{"compound": "GaAl7N8", "space_group": "Cm", "system": "Zr on Al's site, an ordered alloy, on the 4b site with 4 N neighbours at a mean 1.89 Å", "method": "hybrid DFT (HSE06)", "remark": "a lower state may be missing; this method missed its lab check on levels", "emission linewidth at room temperature for hole capture by the 0 charge state [eV]": 0.60}
{"compound": "cubic CoSi", "space_group": "P213", "system": "(201)-oriented surface, outer planes as cut: Si/Si/Si/Co at depths of 0.0/0.4/0.6/0.8 Å", "experimental value": "CoSi (P213): work function = 4.87 eV (polycrystal)", "method": "optB88-vdW//rev-vdW-DF2", "remark": "not checked against measurements", "vacuum work function [eV]": 4.90}
{"compound": "Ni2Si", "space_group": "Pnma", "system": "(111) surface, outer planes as cut: Ni2/Si/Si/Ni at depths of 0.0/0.2/0.4/1.0 Å, axes: 5.0 × 3.7 × 7.0 Å", "experimental value": "Ni2Si (Pnma): work function = 4.79 eV (polycrystal)", "method": "rev-vdW-DF2", "remark": "not checked against measurements", "vacuum work function [eV]": 4.84}
{"compound": "a free-standing (-111) film of 6 cation layers cut from monoclinic (P21/c) HfO2", "system": "bare, doped with 1 Ta for Hf and 1 N for O per 44 Å² cell, dopants in the middle layers", "method": "r²SCAN+rVV10", "remark": "not checked against measurements", "solution energy (taking up monoclinic TaON and giving off monoclinic HfO2) [eV per Ta]": 0.522, "abs. change in face-to-face E_vac offset (doped vs. undoped) [eV]": 0.15}
{"compound": "antipolar Pbca HfO2 (100) slab in vacuum (3 cation layers)", "system": "indices in the a, b, c = 10.0, 5.2, 5.0 Å setting, adsorbate-free", "method": "PBEsol on r²SCAN+rVV10 geometries", "remark": "not checked against measurements", "parent-crystal ΔE vs. bulk monoclinic (P21/c) [meV per cation]": 42.3}
{"compound": "cubic AlRh", "space_group": "Pm-3m", "system": "isolated [110] nanowire with a diameter of 1.83 nm, made, 84-atom Al42Rh42 repeat unit, axial transport at 300 K", "method": "PBEsol on rescaled r²SCAN geometries", "remark": "not checked against measurements; the k-mesh may miscount a channel", "ballistic conductance Gb [G₀]": 11.0, "ballistic conductance per unit area [×10¹⁵ S/m²]": 0.325, "ratio of ballistic conductance per cross-sectional area to that of the bulk": 0.769, "σ/σ_bulk (same constant τ)": 0.415}
{"compound": "rutile phase of TiO2", "system": "(001) thin film, in-plane strain 50% of that for lattice matching to RhO2, film space group P42/mnm", "method": "DD-PBE0 on r²SCAN+rVV10 geometries", "remark": "not checked against measurements", "calculated E_gap [eV]": 3.01}
{"compound": "β-N4Si3", "space_group": "P63/m", "system": "point defect Zn_Si, ground-state structure at each charge state q", "method": "DD-r²SCAN", "remark": "not checked against measurements", "V_rel (q = 0) [Å³]": 9.2}
{"compound": "GaN", "system": "point defect Ru_Ga, M_tot = 3 μ_B at q = 0, M_tot = 4 μ_B at q = -1, metastable state at q = 0", "method": "HISS", "remark": "a lower electronic state was found; the spin is unsure; this method missed its lab check", "(-/0) level relative to the valence band maximum [eV]": 2.60, "(-/0) level's depth below the conduction band minimum [eV]": 1.46}
{"compound": "h-BN-like Al0.67Sc0.33N with 4.17% Gd substitution on the cation sublattice, layers constrained to be planar", "system": "stress-free, Al30Sc16Gd2N48 SQS supercell, one configuration", "method": "DFT (LDA)", "remark": "not checked against measurements", "unit-cell dimension a [Å]": 3.435, "unit-cell parameter c [Å]": 4.290}
{"compound": "amorphous InGaZnO4 with a low mass density of 5.24 g cm⁻³", "system": "O atom (neighbours Ga at 1.75 Å (which has 4 O), Zn at 1.90 Å (4 O), In at 2.16 Å (4 O); 3.3 Å from the defect) at an O vacancy holding one H (charge -1; as H on metal; the missing O was bonded to 2 In and 2 Zn; nearest metals In at 1.7 Å, Zn at 1.8 Å, In at 2.1 Å, Zn at 2.3 Å and Ga at 3.4 Å)", "method": "DFT (r2SCAN)", "remark": "not checked against measurements; a learned potential made the glass; it may ionize in a larger cell; metals trap two of the electrons, and in HSE06 such forms are almost never as stable as charge +1; without the cell's charged background, about 0.2 eV higher per unit of positive charge; with the core hole its sign may differ", "O 1s binding energy shift in the initial-state approximation, relative to the O mean in the pristine film [eV]": -0.53, "initial-state ΔBE(O 1s) vs. the same atom without the defect [eV]": -0.47}
{"compound": "hexagonal Laves phase Be2Mo", "system": "crystal structure from r2SCAN", "method": "HSE06 + Boltzmann transport with a constant mean free path", "remark": "not checked against measurements", "orbital magnetoresistance with the field perpendicular to the current (three-axis average, field × mean free path = 100 T nm) [%]": 3.3, "orbital magnetoresistance with the field perpendicular to the current (three-axis average, field × mean free path = 1000 T nm) [%]": 75, "longitudinal orbital magnetoresistance Δρ/ρ at Bℓ = 100 T nm, averaged over three axes [%]": 1.7, "longitudinal orbital magnetoresistance Δρ/ρ at Bℓ = 1000 T nm, averaged over three axes [%]": 23}
{"compound": "aqueous cleavage of the In-N bond of In(OH)2(H2O)-NHIn(OH)2(H2O) (a cluster model of InN) by H2O2 (keeping its O-O bond)", "system": "3 extra explicit H2O, [etchant] = 1 M, incoming ligand coordinates to the metal first", "method": "ωB97M-V/C-PCM//B3LYP-D4", "remark": "this method missed its lab check; the metal has fewer neighbors than in many solids, so may react far more easily than its film; the metal may hold too few waters; ωB97M-V's barriers on metals are below measured ones; forms with a further bridge, which can be much lower, were left out", "Gibbs free energy of activation ΔG‡ at 25 °C for the greatest climb from the reactants or any previously reached minimum [kJ/mol]": 76.2, "common logarithm of the transition-state theory (TST) rate per bond per second in 1 molar etchant at 25 °C": -0.6}
{"compound": "gas-phase reaction TaCl4(SMe) → TaCl4 + SMe", "method": "a collision-limit estimate on ωB97M-V//PBE0-D3(BJ)", "remark": "not checked against measurements", "log10 of the upper limit to the high-pressure-limit rate constant (s⁻¹) at 200 °C": -8.7, "log10 of the upper limit to the high-pressure-limit rate constant (s⁻¹) at 300 °C": -3.9, "log10 of the upper limit to the high-pressure-limit rate constant (s⁻¹) at 400 °C": -0.6}
{"compound": "surface decomposition of SiFI* to SiF* + I* on the Si termination of NiSi2(111)", "method": "harmonic transition-state theory on rev-vdW-DF2", "remark": "this method missed its lab check on barriers; no saddle, as the path falls straight to the products", "log10(kf/s⁻¹) at 200 °C": 12.7, "log10(kf/s⁻¹) at 300 °C": 12.6, "log10(kf/s⁻¹) at 400 °C": 12.6, "lg(k_rev/s⁻¹) at 300 °C, site-normalised, unit coverages": 11.1}
{"compound": "the gas-phase dissociation AlH2(hmds)⁺ → AlH2 + hmds⁺ (rearranged)", "system": "hmds: bis(trimethylsilyl)amido", "method": "ωB97M-V//ωB97X-D3(BJ)", "remark": "not checked against measurements", "energy change on dissociation at 0 K [eV]": 2.26}
{"compound": "WSi2", "space_group": "I4/mmm", "system": "Mo on Si's site", "method": "DFT (r2SCAN)", "Mo Bader charge [e]": 0.44, "μ(Mo) [Bohr magnetons]": 0.82, "relaxation volume [Å³]": 7.4, "minimum Mo-W distance [Å]": 2.58, "minimum Mo-Si distance [Å]": 2.64}
{"compound": "H atom transfer from adsorbed SiHI to the Si-terminated (112) surface of tetragonal MoSi2, leaving SiI*", "method": "harmonic transition-state theory on optB88-vdW//rev-vdW-DF2", "remark": "the same calculation in rev-vdW-DF2 missed its lab check on barriers; the surface itself rearranges", "log10(kf/s⁻¹) at 200 °C": 6.8, "log10(kf/s⁻¹) at 300 °C": 7.9, "log10(kf/s⁻¹) at 400 °C": 8.6, "lg(k_rev/s⁻¹) at 300 °C, site-normalised, unit coverages": 6.8}
{"compound": "TaF4 + HF abstraction channel of the gas-phase H + TaF5 reaction", "method": "transition-state theory with Eckart tunneling on r²SCAN-D4//ωB97X-D3(BJ)", "remark": "not checked against measurements; strong spin-orbit coupling is left out", "log₁₀ of the second-order rate constant (cm³ molecule⁻¹ s⁻¹) in the infinite-pressure limit at 100 °C": -18.0, "log₁₀ of the second-order rate constant (cm³ molecule⁻¹ s⁻¹) in the infinite-pressure limit at 200 °C": -16.4, "log₁₀ of the second-order rate constant (cm³ molecule⁻¹ s⁻¹) in the infinite-pressure limit at 300 °C": -15.3, "log₁₀ of the second-order rate constant (cm³ molecule⁻¹ s⁻¹) in the infinite-pressure limit at 400 °C": -14.6}
{"compound": "gas-phase dissociative ionization e⁻ + MoCpH(CO)2 → MoCpH(CO) + CO⁺ + 2 e⁻", "method": "r²SCAN-D4//ωB97X-D3(BJ)", "remark": "not checked against measurements; a ground state's spin is unsure", "0 K thermochemical threshold energy [eV]": 16.20}
{"compound": "Al", "space_group": "Fm-3m", "system": "Ru-O pair (Ru on Al's site and interstitial O), 108-site supercell, 3.37 Å apart, sharing 2 host neighbours, O beside 4 Al", "method": "DFT (r2SCAN)", "excess relaxation volume of the pair over the two separated defects combined [Å³]": 0.4, "greatest distance moved by a host atom [Å]": 0.16, "Ru Bader charge [e]": -3.33, "minimum Ru-Al distance [Å]": 2.73, "distance of the ruthenium atom from its nominal lattice position [Å]": 0.03, "O Bader charge [e]": -1.86}
{"compound": "gaseous Ta(NtBu)(OH)3⁺", "system": "doublet, cation of: (tert-butylimido)trihydroxotantalum", "method": "ωB97X-D3(BJ)", "widest O–Ta–O angle [°]": 115}
{"compound": "surface reaction CH2NH(a) → CH2N(a) + H(a) on the N termination of ε-TaN(10-11)", "method": "optB88-vdW//rev-vdW-DF2", "remark": "the same calculation in rev-vdW-DF2 missed its lab check", "activation energy from the adsorbed reactant [eV]": 1.55, "apparent activation energy relative to the gas-phase reactant [eV]": -1.77}
{"compound": "Al-doped polar orthorhombic ZrO2 (Pca2₁) with Al on 6.25% of cation sites, compensating vacancies on 1.56% of O sites, and the dopants filling adjacent cation planes normal to b in turn", "system": "cell and ions relaxed to zero stress, Zr30Al2O63 cell, single-domain state, 1 along the long axis, 3 along P measured from the fluorite phase", "method": "DFT-PBEsol", "remark": "not checked against measurements", "piezoelectric tensor component e33 [C/m²]": -1.76, "piezoelectric tensor component e31 [C/m²]": -1.72, "piezoelectric tensor component e32 [C/m²]": -1.81, "piezoelectric tensor component e15 [C/m²]": -0.22, "piezoelectric tensor component e24 [C/m²]": 0.90}
{"compound": "non-crystalline In–Ga–Zn oxide with [In]:[Ga]:[Zn] = 3:1:1", "system": "Ga atom (bonded to 5 O; 3.87 Å from the defect) at interstitial H (charge -1; as a hydroxyl; nearest metals In at 2.7 Å, In at 2.7 Å, In at 3.0 Å, In at 3.3 Å and In at 3.5 Å)", "method": "DFT (r2SCAN)", "remark": "not checked against measurements; a learned potential made the glass; it may ionize in a larger cell; metals trap two of the electrons, and in HSE06 such forms are almost never as stable as charge +1; without the cell's charged background, about 0.2 eV higher per unit of positive charge; with the core hole its sign may differ", "Ga 1s binding energy shift in the initial-state approximation, relative to the Ga mean in the pristine film [eV]": -0.26, "initial-state ΔBE(Ga 1s) vs. the same atom without the defect [eV]": -0.03}
{"compound": "the aqueous cleavage of the Ge-Si bond of Ge(SiH3)(OH)2-SiH3 (a cluster model of SiGe) by F⁻", "system": "2 further explicit waters, etchant at 1 mol/L, associative path", "method": "PBE0-D3(BJ)/SMD//B3LYP-D4", "remark": "this method missed its lab check", "complexation free energy at 25 °C (reactant complex minus separated reactants) [kJ/mol]": 4.6, "relative Gibbs energy of TS1 (Ge-F formation, 25 °C, separated reactants taken as zero) [kJ/mol]": 34.8, "relative Gibbs energy of intermediate 1 (adduct, 25 °C, separated reactants = 0) [kJ/mol]": 30.6, "free energy of the second transition state (Ge–Si bond breaking) relative to the isolated reactants at 25 °C [kJ/mol]": 108.5, "relative Gibbs energy ΔG of INT2 (bond cleaved, incoming group bound to the central atom, 25 °C, separated reactants as zero) [kJ/mol]": 102.3, "relative Gibbs energy of the third transition state (hydrogen transfer, 25 °C, separated reactants = 0) [kJ/mol]": 103.9}
{"compound": "Si-terminated C49-TiSi2(021) slab (cell edges a < c < b) with adsorbed CH2NH2", "method": "rev-vdW-DF2", "Bader net charge Q_ads [e]": -0.61, "work function change upon adsorption at one adsorbate per 1.36 nm² [eV]": -0.54, "highest harmonic vibrational frequency of the adsorbate [1/cm]": 3381}
{"compound": "interstitial H near the interface of amorphous HfO2 on amorphous In3GaZn2O8", "system": "5.6 Å into the amorphous HfO2 from interface 2, bonded to 1 Hf + 1 O at charge +1, bonded to 2 Hf at charge -1", "method": "HISS", "remark": "one site in one model; one charge is only metastable; the same calculation in HSE06 missed its lab check", "+1/-1 CTL referenced to the VBM of amorphous In3GaZn2O8 [eV]": 3.95}
{"compound": "polar orthorhombic (Pca21) HfO2 with uncompensated vacancies on 3.12% of the O sites", "system": "stress-free, Hf32O62 cell", "method": "r²SCAN+rVV10", "remark": "not checked against measurements", "average low-frequency dielectric constant at constant strain": 21.2, "tr(ε∞)/3": 5.08, "ε11^S (static, a = long axis)": 19.1, "low-frequency dielectric constant along [010], clamped cell": 23.0, "static dielectric constant along the polar c axis at fixed strain": 21.5}
{"compound": "elementary step acac* → CH3CCHC(CH3)O* + O* on the (110) surface of molybdenum", "system": "acac: acetylacetonate", "method": "rev-vdW-DF2", "remark": "not checked against measurements", "reaction energy for separately adsorbed reactants and products [eV]": -1.75}
{"compound": "amorphous indium-gallium oxide (1:1 In:Ga)", "system": "O atom (bonded to 1 In and 2 Ga; 2.55 Å from the defect) at interstitial H (charge -1; as H on metal; nearest metals Ga at 1.7 Å, In at 2.0 Å, Ga at 2.7 Å, In at 3.3 Å and In at 3.3 Å)", "method": "HSE06 on r²SCAN geometries", "remark": "such values missed their lab check; a learned potential made the glass; usually not the lowest form at this charge", "¹⁷O quadrupolar coupling constant C_Q [MHz]": 6.74}
{"compound": "hexagonal Ru", "space_group": "P63/mmc", "system": "solute element Mo at the (0001)-oriented free surface, Mo adatom attached to the close-packed A step (square microfacet), one per 8.1 Å of step, unreconstructed vicinal (01-19) surface, alternating A and B steps, mean terrace width 10.5 Å", "method": "RPBE on rescaled PBEsol geometries", "μ(Mo) [Bohr magnetons]": 0.0}